First-principles data

ordered In0.5Ga0.5S, nanosheet, bilayer, 0° twist, S at the hollow site by PBEsol -> computed band gap 1.4 eV
Ga2ScAlAs4 (Pc, monoclinic), 2/2 SL by PBE -> energy of formation -0.5 eV/atom